Computed values

DFT (r2SCAN) predicts that Fe in solid solution in MoC (molybdenum monocarbide) (P-6m2) (rich limits from the elemental reference phases or the onset of spontaneous vacancy formation, neglecting secondary compound phases) (remark: this method missed its lab check) has a Mo-rich equilibrium activation enthalpy of diffusion via V_Mo, with its most stable site as the zero of energy of 8.57 eV and an equilibrium activation energy for diffusion by the Mo vacancy mechanism, relative to its most stable site (C-rich limit) of 8.15 eV. DFT (r2SCAN) predicts that Ag in solid solution in Mo3Si (trimolybdenum silicide) (Pm-3n) (rich limits from the elemental reference phases or the onset of spontaneous vacancy formation, neglecting secondary compound phases) (remark: this method missed its lab check; this route is in doubt) has a Mo-rich equilibrium activation enthalpy of diffusion via V_Mo, with its most stable site as the zero of energy of 5.82 eV and an equilibrium activation energy for diffusion by the Mo vacancy mechanism, relative to its most stable site (Si-rich limit) of 3.68 eV.